Computed values

The etch step (*Si)2(*SiH)SiF + HF(g) → (*Si)2SiF2 + *SiH2 (HF breaking the Si-Si dimer bond) on Si(100)-(2×1), with one H on each dimer atom (1.18 nm² cell) was studied in rev-vdW-DF2//r2SCAN+rVV10 (remark: not checked against measurements), where its adsorption energy before reaction (negative if bound) equals -0.34 eV and its reaction energy (from the separated reactants to the product) equals -1.43 eV.
The reaction O-H* + B2H6 → O-B2H5* + H2 (first ligand exchange) on α-cristobalite SiO2(101) with single silanols (one OH per surface Si) at 4.9 per nm² (1.63 nm² cell) was studied in r2SCAN+rVV10 (remark: not checked against measurements), where its adsorption energy before reaction (negative if bound) equals -0.28 eV and its reaction energy (from the separated reactants to the separated products, at the best site found) equals -0.86 eV.